Relaxed structures from a DFT study of N on O's site near the interface of amorphous Al2O3 on amorphous InGa3Zn2O8

They can include metastable forms and reference structures, such as a clean host or a free molecule. Learned potentials proposed many of the starting structures, and made any amorphous part.

A periodic cell (Al52Ga30In10NO157Zn20, charge +2, net moment 1 μB), relaxed in r2SCAN:
270
Lattice="11 0 0 0 11 0 0 0 25.3497" pbc="T T T"
O 7.859 9.387 0.203
Ga 8.327 3.958 0.261
O 0.283 9.927 0.288
In 2.506 3.921 0.43
O 5.575 7.199 0.611
Zn 7.505 0.316 0.66
Zn 3.583 0.717 0.704
Ga 5.533 5.25 0.941
Ga 9.581 9.119 0.925
Ga 3.463 7.368 0.963
O 3.68 5.49 1.133
O 8.948 5.531 1.096
O 5.808 3.223 1.189
O 1.54 7.756 1.171
In 0.002 6.227 1.256
O 8.992 2.884 1.609
O 2.994 2.329 1.693
Zn 10.938 2.9 1.715
O 3.297 10.132 1.735
O 0.365 1.021 1.762
Zn 1.451 9.71 1.909
O 8.994 10.573 2.133
O 6.287 0.382 2.194
O 0.791 4.499 2.334
O 9.888 7.829 2.328
Ga 6.063 2.131 2.612
Zn 8.315 6.453 2.74
O 3.971 7.847 2.738
O 6.033 5.554 2.759
O 7.26 8.054 3.031
Ga 10.305 0.397 3.156
Zn 8.712 3.737 3.278
Ga 5.646 7.323 3.322
Ga 3.885 9.921 3.447
Ga 2.844 2.052 3.478
In 7.32 10.054 3.484
O 0.406 9.871 3.623
O 7.308 2.506 3.927
O 4.674 2.596 3.86
Zn 4.807 4.629 3.885
O 0.963 6.757 3.851
Ga 10.724 8.11 3.972
Ga 1.284 4.86 4.085
O 2.893 0.386 4.152
Zn 2.817 7.167 4.245
O 10.056 1.904 4.254
O 8.753 5.311 4.286
O 5.446 9.817 4.422
O 1.774 2.991 4.605
O 3.139 5.255 4.655
O 8.706 10.727 4.95
O 2.976 8.93 4.991
O 5.209 7.259 5.145
Ga 8.37 1.583 5.177
Zn 1.638 10.36 5.154
Ga 5.533 2.529 5.548
O 5.957 4.33 5.607
O 10.105 8.079 5.669
Zn 10.774 2.961 5.845
O 0.58 4.773 5.852
Ga 4.605 8.866 5.952
O 6.702 1.219 6.081
In 7.885 5.051 6.212
Zn 4.856 5.905 6.398
O 8.821 2.92 6.469
In 2.504 3.918 6.52
Zn 10.852 6.431 6.644
O 4.107 2.461 6.749
In 9.255 9.662 6.747
O 0.804 10.32 6.842
O 4.535 10.483 6.993
O 7.213 9.284 7.298
Ga 6.32 10.862 7.264
O 1.021 2.516 7.46
O 9.271 5.809 7.489
O 6.387 6.086 7.629
O 1.43 7.124 7.574
O 3.714 5.121 7.743
O 4.272 8.081 7.747
Zn 1.662 0.704 7.815
Ga 1.02 8.814 7.983
O 9.188 0.372 8.082
In 8.134 2.218 8.437
Ga 4.554 1.957 8.456
O 10.233 8.89 8.527
O 6.212 1.137 8.668
Ga 3.939 9.787 8.671
Zn 2.986 6.714 8.758
In 6.251 7.88 8.765
Ga 5.549 4.893 8.902
O 3.236 0.814 8.987
O 7.209 4.019 8.996
Ga 0.416 2.798 9.207
Zn 8.858 5.148 9.225
O 2.186 9.524 9.213
O 9.7 3.264 9.534
O 4.636 3.355 9.639
O 5.457 9.648 9.734
Ga 9.779 0.003 9.836
O 0.441 1.001 9.931
O 1.642 4.025 9.857
O 4.888 6.341 9.937
Ga 9.56 7.946 9.938
O 7.833 7.383 9.986
Zn 6.414 0.189 10.505
O 8.291 1.014 10.494
O 10.061 6.252 10.452
Zn 2.219 0.151 10.571
Ga 3.204 3.517 10.744
O 2.116 7.012 10.661
O 9.861 9.509 11.007
In 0.789 5.462 11.221
In 9.053 2.614 11.643
Zn 7.952 6.329 11.705
N 2.666 1.986 11.796
Ga 4.523 6.394 11.767
O 2.846 10.035 11.94
O 3.576 4.779 12.021
Ga 2.236 8.327 11.973
O 5.54 0.734 12.093
O 10.943 3.526 12.061
O 8.186 4.46 12.143
Ga 0.817 1.848 12.445
O 6.176 6.844 12.413
O 10.264 0.944 12.753
Ga 9.898 9.151 12.845
O 3.427 1.903 12.871
O 3.615 7.512 12.958
O 8.542 7.872 12.992
O 0.635 8.335 13.032
Zn 4.423 10.31 13.052
O 0.68 5.629 13.31
Ga 6.171 1.813 13.383
O 8.043 2.083 13.624
Ga 6.787 8.122 13.596
O 5.987 3.619 13.662
Zn 4.072 3.981 13.691
Al 7.79 4.076 13.825
Al 0.134 4.084 13.947
O 6.296 9.889 13.868
O 1.175 2.641 14.022
Al 0.734 7.066 14.291
O 9.698 10.015 14.465
Ga 9.423 0.922 14.575
O 9.487 4.038 14.626
O 3.448 9.394 14.716
O 7.47 5.588 14.794
Al 3.803 7.575 14.854
O 4.187 5.686 14.983
O 5.475 1.308 15.102
O 5.776 7.561 15.139
O 2.135 6.875 15.283
O 10.349 7.225 15.338
Al 6.36 10.78 15.406
O 3.269 3.392 15.466
Al 5.843 5.732 15.62
Al 2.292 10.259 15.647
Al 8.797 6.414 15.715
Al 1.476 2.494 15.753
O 0.863 4.309 15.751
Al 2.569 5.132 15.785
O 7.988 0.306 15.905
O 2.302 0.951 15.949
O 10.482 1.879 15.914
Al 9.964 8.941 15.908
Al 4.77 2.655 16.131
O 8.294 8.151 16.097
O 0.705 9.56 16.089
Al 9.724 3.491 16.398
O 5.801 4.078 16.472
O 5.696 9.715 16.62
Al 6.637 8.15 16.741
O 8.074 2.814 16.987
O 8.977 5.132 16.957
O 4.014 7.661 17.058
O 6.674 6.316 17.209
Al 7.298 4.375 17.388
O 2.877 10.143 17.413
Al 7.984 1.134 17.484
O 4.366 1.892 17.642
O 2.605 5.239 17.552
Al 4.345 9.261 17.639
O 1.593 2.558 17.706
Al 2.716 1.053 17.881
Al 1.07 9.555 17.851
Al 2.842 6.882 18.12
O 10.383 3.459 18.17
O 10.245 9.092 18.184
Al 1.234 4.313 18.321
O 1.45 7.928 18.321
O 6.589 0.526 18.381
O 9.438 0.796 18.445
O 0.992 0.204 18.538
Al 10.98 1.786 18.48
O 6.873 8.474 18.502
O 0.175 5.722 18.563
Al 9.523 5.029 18.938
Al 7.29 6.761 18.955
Al 10.774 7.402 19.007
O 7.553 4.72 19.109
O 9.032 6.824 19.099
Al 5.207 1.488 19.205
O 4.649 9.321 19.407
Al 9.544 10.278 19.371
O 3.413 0.871 19.612
Al 6.474 9.945 19.565
O 3.529 6.742 19.735
O 1.939 4.238 20.045
O 6.015 6.371 20.125
O 0.55 1.905 20.195
O 6.053 2.785 20.177
O 8.084 10.198 20.272
Al 1.089 0.174 20.46
Al 6.204 4.599 20.537
O 5.64 0.337 20.612
Al 4.931 7.744 20.559
O 2.165 9.735 20.557
O 9.875 4.697 20.666
O 0.211 7.469 20.724
Al 3.852 10.462 20.712
Al 3.014 5.455 20.812
O 10.555 10.331 20.77
Al 1.373 3.019 21.228
O 6.304 8.771 21.214
O 4.435 4.537 21.353
Al 1.769 8.164 21.524
Al 6.662 1.654 21.562
Al 0.13 5.798 21.57
O 3.696 8.277 21.8
O 1.904 6.269 21.915
Al 7.671 9.63 21.909
O 8.342 2.351 21.953
O 7.257 4.857 22.022
Al 8.925 4.199 22.088
O 2.755 2.449 22.235
O 1.081 0.446 22.255
O 0.516 3.994 22.391
O 3.939 10.932 22.514
Al 10.694 10.23 22.595
Al 4.207 3.364 22.659
O 9.157 9.083 22.721
O 7.05 0.121 22.751
O 9.856 5.969 22.828
O 5.685 2.421 22.858
O 0.888 8.867 23.026
Al 2.533 0.85 23.062
O 5.079 6.433 23.238
Al 6.635 5.784 23.402
Al 4.268 7.931 23.426
Al 9.333 7.479 23.541
Al 5.417 10.84 23.529
Al 8.768 1.755 23.581
O 10.064 0.566 23.905
O 9.327 3.605 23.916
O 7.633 7.153 23.954
O 5.501 9.134 24.012
Al 0.099 4.008 24.071
O 4.098 3.495 24.42
O 2.962 8.048 24.593
O 2.151 0.584 24.717
Al 5.75 2.59 24.767
O 6.697 4.631 24.801
Al 1.129 8.429 24.776
O 5.176 0.855 24.944
O 7.569 1.949 24.877
O 0.961 5.214 24.993
O 10.341 7.736 24.98
Al 6.656 8.222 25.021
O 0.585 2.647 25.096
Al 0.456 0.787 25.264

A periodic cell (Al52Ga30In10NO157Zn20, charge +2, net moment 1 μB), relaxed in r2SCAN:
270
Lattice="11 0 0 0 11 0 0 0 25.3497" pbc="T T T"
Ga 8.305 3.893 0.236
O 7.795 9.384 0.217
O 0.257 9.909 0.263
In 2.495 3.903 0.429
Zn 7.368 0.309 0.656
Zn 3.578 0.685 0.708
O 5.557 7.183 0.662
Ga 9.541 9.122 0.887
Ga 5.51 5.24 1.021
Ga 3.445 7.345 1.006
O 8.914 5.471 1.093
O 5.765 3.219 1.218
O 3.651 5.468 1.152
In 10.96 6.204 1.225
O 1.507 7.734 1.183
O 9.018 2.827 1.571
O 0.36 0.994 1.74
O 2.978 2.296 1.7
Zn 10.959 2.877 1.667
O 3.296 10.097 1.759
Zn 1.44 9.7 1.861
O 8.956 10.551 2.122
O 6.253 0.408 2.28
O 0.758 4.485 2.324
O 9.834 7.809 2.272
Ga 6.022 2.173 2.672
Zn 8.246 6.419 2.685
O 3.928 7.778 2.819
O 5.968 5.546 2.86
Ga 10.261 0.401 3.113
O 7.243 7.991 3.125
Zn 8.777 3.713 3.215
Ga 2.828 2.032 3.484
Ga 5.608 7.323 3.492
Ga 3.873 9.849 3.471
In 7.306 10.011 3.479
O 0.376 9.859 3.559
O 4.627 2.638 3.925
O 7.298 2.616 3.923
O 0.894 6.726 3.87
Ga 10.672 8.102 3.891
Zn 4.781 4.688 4.077
Ga 1.204 4.817 4.085
O 2.972 0.374 4.203
O 10.007 1.895 4.23
O 8.75 5.288 4.231
Zn 2.732 7.124 4.336
O 5.443 9.583 4.402
O 1.714 2.946 4.595
O 3.04 5.218 4.768
O 8.675 10.741 4.925
O 2.969 8.888 5.032
Zn 1.591 10.299 5.032
Ga 8.281 1.581 5.122
O 5.17 7.069 5.332
Ga 5.389 2.474 5.638
O 10.052 8.14 5.58
Zn 10.836 2.816 5.817
O 5.852 4.27 5.825
O 0.461 4.728 5.836
O 6.568 1.11 5.928
Ga 4.596 8.752 6.002
In 7.876 4.961 6.098
O 8.763 2.881 6.446
Zn 10.808 6.494 6.513
In 2.399 4.024 6.566
In 9.192 9.649 6.709
Zn 4.837 5.851 6.845
O 1.023 10.563 6.795
O 3.957 2.37 6.86
O 4.486 10.392 6.986
O 7.162 9.248 7.147
Zn 2.398 0.858 7.246
O 1.418 7.319 7.241
O 9.201 5.864 7.349
Ga 6.272 10.847 7.261
O 1.167 2.446 7.393
Ga 1.036 9.008 7.791
O 6.479 5.883 7.908
O 4.41 7.961 7.852
O 3.363 5.196 8.018
O 9.218 0.291 8.079
In 8.329 2.179 8.41
O 10.282 8.855 8.402
O 6.336 1.229 8.563
Ga 4.636 1.986 8.608
Zn 2.699 7.019 8.687
In 6.434 7.899 8.707
Ga 4.026 9.758 8.767
O 3.399 0.705 8.986
Zn 9.299 5.109 9.063
O 2.271 9.311 9.126
Ga 0.696 2.591 9.19
O 10.006 3.235 9.318
Ga 6.151 4.84 9.41
O 5.711 9.739 9.543
O 4.868 3.452 9.597
O 7.679 3.907 9.571
Ga 9.878 0.029 9.842
O 1.758 3.916 9.937
Ga 9.711 7.975 9.919
O 0.506 0.931 10.034
O 7.955 7.448 9.984
Ga 3.484 4.619 10.06
O 4.944 5.979 10.257
O 10.26 6.262 10.316
Zn 2.293 0.015 10.535
Zn 6.579 0.236 10.471
O 8.421 1.116 10.46
O 2.18 6.822 10.615
O 9.979 9.529 10.947
In 0.82 5.295 11.266
In 8.84 2.975 11.376
O 3.287 9.692 11.558
Zn 8.023 6.582 11.786
Ga 2.349 8.196 11.93
O 5.666 0.849 11.974
N 2.401 1.352 11.954
O 3.512 4.658 11.998
O 10.754 3.462 12.085
O 8.173 4.726 12.23
Ga 4.631 6.181 12.163
Ga 0.636 1.794 12.478
O 6.218 7 12.47
O 10.334 0.568 12.914
Ga 10.022 9.462 12.879
Zn 4.421 10.462 12.942
O 3.284 1.438 12.954
O 8.578 8.142 12.954
O 0.717 8.413 12.982
O 3.545 7.357 13.065
Ga 6.255 1.857 13.337
O 0.611 5.646 13.293
Zn 3.75 3.396 13.424
O 8.112 2.209 13.525
O 5.897 3.652 13.577
Ga 6.834 8.279 13.657
Al 7.731 4.14 13.838
O 6.258 10.02 13.862
O 1.118 2.714 13.985
Al 0.057 4.131 13.999
Al 0.728 7.123 14.242
Ga 9.403 0.887 14.635
O 9.628 9.984 14.646
O 9.431 4.162 14.701
O 3.425 9.429 14.661
O 7.418 5.62 14.833
Al 3.766 7.611 14.921
O 5.454 1.389 15.045
O 4.174 5.773 15.068
O 5.8 7.639 15.163
O 2.078 6.899 15.298
O 10.345 7.214 15.307
O 3.238 3.406 15.385
Al 6.293 10.86 15.412
Al 2.282 10.283 15.612
Al 1.434 2.527 15.727
Al 2.581 5.163 15.74
Al 5.808 5.787 15.651
Al 8.815 6.38 15.696
O 0.845 4.334 15.769
O 7.912 0.42 15.892
O 2.243 0.976 15.923
O 10.444 1.933 15.904
Al 9.975 8.886 15.996
Al 4.755 2.725 16.078
O 0.736 9.528 16.086
O 8.306 8.094 16.161
Al 9.678 3.527 16.435
O 5.787 4.112 16.47
O 5.697 9.765 16.638
Al 6.642 8.177 16.756
O 8.044 2.865 17.038
O 8.943 5.172 17.015
O 3.964 7.729 17.04
O 6.603 6.34 17.268
Al 7.252 4.431 17.417
O 2.879 10.2 17.395
Al 7.954 1.183 17.496
O 2.595 5.258 17.526
O 4.356 1.931 17.591
Al 4.336 9.309 17.64
O 1.572 2.574 17.694
Al 2.708 1.09 17.84
Al 1.087 9.576 17.834
Al 2.82 6.902 18.096
O 10.226 9.101 18.138
O 10.372 3.481 18.181
Al 1.214 4.342 18.279
O 6.57 0.563 18.394
O 9.423 0.811 18.429
O 1.442 7.962 18.357
O 0.972 0.211 18.541
Al 10.971 1.804 18.477
O 6.858 8.511 18.522
O 0.156 5.75 18.562
Al 9.5 5.061 18.945
Al 7.27 6.794 18.98
Al 10.761 7.424 19.018
O 7.523 4.757 19.143
O 9.015 6.858 19.144
Al 5.184 1.536 19.176
Al 9.527 10.288 19.346
O 4.63 9.357 19.412
O 3.413 0.915 19.578
Al 6.457 9.984 19.568
O 3.523 6.759 19.71
O 1.927 4.25 20.017
O 0.531 1.906 20.198
O 6.018 2.821 20.175
O 6.006 6.413 20.172
O 8.073 10.226 20.27
Al 1.062 0.177 20.457
Al 6.184 4.633 20.549
O 5.621 0.378 20.614
Al 4.904 7.78 20.555
O 2.175 9.766 20.574
O 9.858 4.701 20.667
O 0.195 7.485 20.735
Al 3.847 10.525 20.692
Al 2.999 5.471 20.786
O 10.541 10.31 20.752
Al 1.367 3.035 21.201
O 6.27 8.821 21.227
O 4.411 4.558 21.364
Al 6.627 1.684 21.547
Al 1.764 8.168 21.518
Al 0.115 5.801 21.564
O 3.671 8.242 21.817
O 8.31 2.352 21.938
O 1.887 6.268 21.9
Al 7.66 9.648 21.902
O 7.233 4.854 22.046
Al 8.903 4.197 22.084
O 2.736 2.439 22.216
O 1.048 0.438 22.261
O 0.516 4 22.378
O 3.93 10.941 22.512
Al 10.676 10.21 22.582
Al 4.178 3.365 22.652
O 9.134 9.071 22.716
O 7.051 0.135 22.769
O 9.836 5.957 22.827
O 5.657 2.423 22.864
O 0.878 8.857 23.025
Al 2.51 0.844 23.053
O 5.052 6.413 23.311
Al 6.607 5.76 23.437
Al 4.233 7.909 23.442
Al 9.3 7.463 23.528
Al 5.406 10.83 23.526
Al 8.715 1.713 23.558
O 10.03 0.546 23.895
O 9.316 3.579 23.899
Al 0.085 3.984 24.05
O 7.609 7.134 23.976
O 5.463 9.124 24.024
O 4.061 3.46 24.42
O 2.94 8.031 24.624
O 2.149 0.554 24.715
Al 5.723 2.605 24.775
O 6.661 4.6 24.829
Al 1.109 8.404 24.768
O 7.542 1.963 24.882
O 5.201 0.832 24.972
O 0.937 5.187 24.99
O 10.312 7.722 24.964
Al 6.61 8.197 25.028
O 0.592 2.62 25.064
Al 0.439 0.764 25.232

A periodic cell (Al52Ga30In10NO157Zn20, charge +3), relaxed in r2SCAN:
270
Lattice="11 0 0 0 11 0 0 0 25.3497" pbc="T T T"
Ga 8.298 3.887 0.233
O 7.787 9.38 0.224
O 0.259 9.906 0.274
In 2.491 3.898 0.417
Zn 7.302 0.292 0.63
O 5.556 7.166 0.65
Zn 3.574 0.704 0.713
Ga 9.537 9.131 0.892
Ga 5.511 5.228 1.006
Ga 3.442 7.325 0.999
O 8.895 5.474 1.087
O 5.769 3.216 1.212
O 3.651 5.454 1.155
In 10.942 6.206 1.215
O 1.506 7.726 1.186
O 9.013 2.837 1.581
O 0.361 1.011 1.734
O 2.968 2.31 1.712
Zn 10.955 2.893 1.663
O 3.278 10.159 1.818
Zn 1.446 9.674 1.867
O 8.96 10.546 2.142
O 6.245 0.416 2.287
O 0.728 4.508 2.34
O 9.826 7.81 2.275
Ga 6.028 2.182 2.672
Zn 8.237 6.439 2.673
O 5.974 5.543 2.844
O 3.929 7.792 2.798
Ga 10.272 0.415 3.095
O 7.227 8.008 3.118
Zn 8.752 3.753 3.202
Ga 2.817 2.056 3.496
Ga 5.6 7.318 3.453
Ga 3.875 9.926 3.515
In 7.308 10.024 3.477
O 0.369 9.864 3.559
O 7.296 2.63 3.932
O 4.626 2.662 3.915
O 0.888 6.755 3.903
Ga 10.649 8.114 3.897
Zn 4.759 4.712 4.049
Ga 1.188 4.851 4.092
O 10.02 1.873 4.25
O 8.752 5.318 4.23
O 2.959 0.429 4.291
Zn 2.736 7.158 4.301
O 5.448 9.655 4.432
O 1.709 2.983 4.606
O 3.039 5.252 4.775
O 2.973 8.917 5.021
Zn 1.558 10.289 5.035
O 8.615 10.747 4.98
Ga 8.3 1.603 5.125
O 5.17 7.1 5.301
Ga 5.405 2.537 5.617
O 10.043 8.167 5.594
Zn 10.84 2.84 5.82
O 5.854 4.324 5.805
O 0.461 4.759 5.852
O 6.59 1.202 5.981
Ga 4.604 8.773 5.982
In 7.889 5.007 6.101
O 8.781 2.909 6.454
Zn 10.825 6.532 6.517
In 2.396 4.064 6.559
In 9.159 9.649 6.737
Zn 4.841 5.886 6.81
O 1.069 10.602 6.817
O 3.975 2.425 6.852
O 4.497 10.433 6.966
Zn 2.466 0.916 7.131
O 7.137 9.283 7.247
Ga 6.279 10.892 7.224
O 1.416 7.372 7.274
O 1.188 2.475 7.405
O 9.228 5.888 7.361
O 6.501 5.928 7.848
O 4.392 8.003 7.82
Ga 1.039 9.062 7.818
O 3.355 5.239 8.033
O 9.216 0.307 8.104
In 8.309 2.179 8.403
O 10.286 8.894 8.424
O 6.31 1.197 8.616
Ga 4.643 2.029 8.599
Zn 2.707 7.076 8.693
Ga 4.029 9.806 8.712
In 6.374 7.907 8.783
O 3.4 0.747 8.944
Zn 9.328 5.102 9.053
Ga 0.698 2.602 9.189
O 2.291 9.358 9.167
O 10.002 3.223 9.336
Ga 6.186 4.884 9.342
O 7.685 3.921 9.545
O 4.895 3.51 9.581
O 5.579 9.68 9.713
Ga 9.826 0.021 9.874
Ga 9.71 7.972 9.914
O 1.78 3.918 9.975
Ga 3.503 4.673 9.991
O 7.96 7.438 9.982
O 0.456 0.954 10.087
O 5.005 6.125 10.115
O 10.26 6.258 10.335
Zn 2.228 0.047 10.411
Zn 6.48 0.242 10.53
O 8.358 1.101 10.493
O 2.151 6.943 10.636
O 9.969 9.514 10.968
In 0.85 5.329 11.272
In 8.86 2.959 11.359
N 2.45 1.661 11.681
Zn 8.084 6.55 11.773
O 2.918 9.988 11.844
O 3.573 4.881 11.912
Ga 4.656 6.423 11.966
Ga 2.247 8.299 11.967
O 5.527 0.737 12.094
O 10.78 3.409 12.092
O 3.344 2.238 12.246
O 8.215 4.697 12.232
O 6.281 7.024 12.441
Ga 0.62 1.712 12.474
O 10.336 0.495 12.925
Ga 10.018 9.437 12.908
O 3.647 7.574 12.983
O 8.643 8.069 12.993
O 0.667 8.364 13.035
Zn 4.474 10.202 13.019
O 0.61 5.595 13.299
Ga 6.238 1.802 13.368
O 8.102 2.143 13.527
O 5.972 3.62 13.57
Zn 4.041 4.003 13.573
Ga 6.92 8.213 13.707
Al 7.782 4.099 13.837
O 6.308 9.941 13.901
O 1.115 2.594 13.986
Al 0.076 4.046 13.972
Al 0.698 7.064 14.271
Ga 9.396 0.846 14.664
O 9.45 4.08 14.695
O 3.47 9.418 14.717
O 9.623 9.951 14.681
O 7.442 5.593 14.819
O 4.194 5.699 14.938
Al 3.8 7.599 14.894
O 5.438 1.337 15.059
O 2.126 6.857 15.227
O 5.786 7.583 15.162
O 3.259 3.393 15.371
O 10.362 7.168 15.384
Al 6.299 10.816 15.44
Al 5.826 5.748 15.633
Al 2.291 10.253 15.642
Al 1.453 2.487 15.723
O 0.87 4.293 15.719
Al 2.561 5.126 15.739
Al 8.812 6.354 15.725
O 7.906 0.387 15.914
O 2.287 0.949 15.921
O 10.445 1.882 15.931
Al 9.978 8.861 16.037
Al 4.739 2.671 16.095
O 8.285 8.068 16.138
O 0.751 9.495 16.094
Al 9.662 3.472 16.44
O 5.778 4.078 16.445
O 5.692 9.711 16.646
Al 6.634 8.133 16.769
O 8.027 2.823 17.046
O 8.934 5.12 17.009
O 3.962 7.672 17.026
O 6.603 6.296 17.257
Al 7.239 4.388 17.421
O 2.882 10.161 17.415
Al 7.943 1.144 17.519
O 2.59 5.23 17.513
O 4.353 1.904 17.615
Al 4.332 9.256 17.648
O 1.578 2.546 17.685
Al 1.093 9.543 17.848
Al 2.709 1.058 17.864
Al 2.821 6.864 18.109
O 10.22 9.07 18.124
O 10.371 3.445 18.176
Al 1.222 4.302 18.298
O 1.439 7.92 18.348
O 6.555 0.516 18.399
O 9.417 0.776 18.438
O 0.972 0.186 18.532
Al 10.965 1.768 18.468
O 6.858 8.464 18.527
O 0.16 5.708 18.557
Al 9.501 5.02 18.943
Al 7.27 6.749 18.988
Al 10.762 7.381 19.013
O 7.517 4.723 19.142
O 9.017 6.818 19.12
Al 5.179 1.494 19.198
O 4.628 9.311 19.415
Al 9.522 10.253 19.351
O 3.406 0.875 19.595
Al 6.451 9.94 19.578
O 3.524 6.723 19.717
O 1.935 4.22 20.02
O 0.534 1.883 20.188
O 6.02 2.781 20.181
O 6.002 6.375 20.171
O 8.069 10.189 20.272
Al 1.062 0.154 20.456
O 5.616 0.335 20.624
Al 6.178 4.595 20.556
Al 4.906 7.741 20.569
O 2.161 9.732 20.561
O 9.852 4.678 20.668
O 0.188 7.456 20.729
O 10.542 10.285 20.749
Al 3.839 10.475 20.705
Al 2.998 5.441 20.8
Al 1.362 3.006 21.204
O 6.272 8.782 21.23
O 4.411 4.526 21.367
Al 1.754 8.145 21.519
Al 6.631 1.647 21.557
Al 0.111 5.778 21.569
O 3.666 8.238 21.813
O 8.31 2.328 21.944
O 1.885 6.25 21.901
Al 7.655 9.62 21.91
O 7.23 4.831 22.045
Al 8.896 4.17 22.084
O 2.731 2.416 22.218
O 1.047 0.417 22.257
O 0.517 3.984 22.374
O 3.921 10.916 22.52
Al 10.672 10.194 22.583
Al 4.176 3.333 22.653
O 9.135 9.057 22.72
O 7.046 0.109 22.77
O 9.841 5.94 22.835
O 5.652 2.388 22.866
O 0.874 8.84 23.025
Al 2.505 0.824 23.055
O 5.05 6.41 23.285
Al 6.603 5.752 23.426
Al 4.231 7.904 23.441
Al 9.302 7.448 23.531
Al 5.401 10.818 23.527
Al 8.727 1.707 23.568
O 10.037 0.535 23.899
O 9.315 3.567 23.899
Al 0.082 3.985 24.046
O 7.608 7.125 23.971
O 5.463 9.113 24.026
O 4.062 3.442 24.419
O 2.94 8.027 24.627
O 2.151 0.548 24.72
Al 5.729 2.597 24.771
O 6.654 4.588 24.814
Al 1.106 8.399 24.771
O 7.544 1.957 24.881
O 5.213 0.814 24.984
O 0.933 5.187 24.99
O 10.308 7.721 24.969
Al 6.612 8.186 25.026
O 0.595 2.622 25.061
Al 0.441 0.763 25.235
